With transition-state theory on HSE06-D3(BJ)//r2SCAN+rVV10, we obtain for the reaction AcOH → OAc* + H* (by O-H scission, opening one of the surface's Si-N bonds; AcOH = acetic acid) on β-Si<sub>3</sub>N<sub>4</sub>(0001) with mixed OH/NH termination (6.0 and 6.0 groups per nm², respectively) (surface cell area 1.50 nm², p = 10 Pa) (remark: r2SCAN+rVV10 missed its lab check on sticking probabilities; a higher saddle may lie on the way; a lower path may exist; the product can fall back, so it assumes a further step that takes 1 s; the slab has a lower form; with estimated vibrations) a log10 of the net turnover frequency in s⁻¹ at 150 °C, neglecting competing reactions of -23.2, a log10 of the net turnover frequency in s⁻¹ at 250 °C, neglecting competing reactions of -21.5, a log10 of the net turnover frequency in s⁻¹ at 350 °C, neglecting competing reactions of -20.3 and a log10 of the net turnover frequency in s⁻¹ at 450 °C, neglecting competing reactions of -19.4.
With r2SCAN+rVV10, we obtain for the etch step (*O)2SiF2 + NH3(g) → (*O)SiF2(NH2) + *OH (NH3 breaking the Si-O back bond) on OH-terminated α-quartz SiO<sub>2</sub>(0001) (geminal silanols, 9.7 OH/nm²) (lateral cell size: 1.44 nm²) a r(Si–N) (newly formed bond, product) of 1.72 Å and a r(O–H) (newly formed bond, product) of 0.97 Å.
With optB88-vdW//rev-vdW-DF2, we obtain for Cl atom transfer from adsorbed SiCl<sub>3</sub>CH<sub>3</sub> to the Si-terminated NiSi<sub>2</sub>(111) surface, leaving SiCl<sub>2</sub>CH<sub>3</sub>* (remark: not checked against measurements) a reaction energy at infinite separation of the adsorbed species of -0.91 eV.
Calculations on the product complex of the gas-phase abstraction AlH(CH3)2 + NH2 → AlH(CH2)(CH3) + NH3 (doublet) with ωB97M-V//ωB97X-D3(BJ) (remark: not checked against measurements) yield a 298 K enthalpy referenced to the isolated reactants of -133.2 kJ mol⁻¹.
Calculations on the reaction O-H* + MoCl5 → O-MoCl4* + HCl at a full inhibitor layer of hexafluoroacetylacetone (enol) (bound by Hhfac + OH* → C5HO2F6* + H2O; 2.7 per nm²), less one molecule per cell, on amorphous Al<sub>2</sub>O<sub>3</sub> film surface with an areal OH density of 7.2/nm² (surface cell area 1.11 nm², p = 10 Pa) with transition-state theory on r2SCAN+rVV10 (remark: not checked against measurements; one patch of a glass that a learned potential made; the slab has a lower form; with estimated vibrations) yield an Arrhenius parameter E<sub>a</sub> for the rate constant from the adsorbed state at 400 °C of 0.62 eV, a lg(A/s⁻¹) for the forward reaction of the adsorbed reactant, T = 400 °C of 13.2, a log10(k/s⁻¹) from the adsorbed state at 400 °C of 8.6 and a log10 of the reaction probability at 400 °C of -3.6.
With rev-vdW-DF2, we obtain for CH2NH adsorbed on Si/Ti-terminated C54-TiSi2(131) (axes a < b < c) (remark: this method missed its lab check) an adsorption energy, with more negative values meaning stronger binding of -2.26 eV and a ΔE<sub>form</sub> with CH<sub>4</sub>, NH<sub>3</sub> and H<sub>2</sub> gases as the energy reference of 0.15 eV.
With DFT (r2SCAN), we obtain for polar orthorhombic (Pca21) ZrO2 with In on 6.25% of the cation sites and compensating vacancies on 1.56% of the O sites ((111) film at +2% biaxial strain, one quasi-random Zr30In2O63 cell, single domain, axis 1 the long one and 3 along the polarization as counted from fluorite) (remark: not checked against measurements) a C44 of 73 GPa, a C55 of 45 GPa and a C66 of 87 GPa.
Calculations on Cl<sub>C</sub> in zinc-blende SiC with hybrid DFT (HSE06) yield a Cl–Si nearest-neighbour bond length for charge +3 of 2.27 Å, a Cl displacement from the ideal lattice site, charge state +3 of 0.00 Å, a Cl–Si nearest-neighbour bond length for charge +2 of 2.29 Å, a Cl displacement from the ideal lattice site, charge state +2 of 0.01 Å, a Cl–Si nearest-neighbour bond length for charge +1 of 2.31 Å and a Cl displacement from the ideal lattice site, charge state +1 of 0.01 Å.